DFT results

Crystal; Symmetry; Theory; Average vibrational frequency from r2SCAN with a Hubbard U correction [cm^-1]; Zero-point vibrational energy (ZPVE) calculated with r2SCAN+U [meV atom⁻¹]; Upper limit of the r²SCAN+U phonon spectrum [cm^-1]; r2SCAN+U lattice heat capacity per unit volume at 298 K in the harmonic approximation [MJ/(m³·K)]
monoclinic LiCuO2; C2/m; r²SCAN+U, harmonic; 372; 69.2; 722; 3.37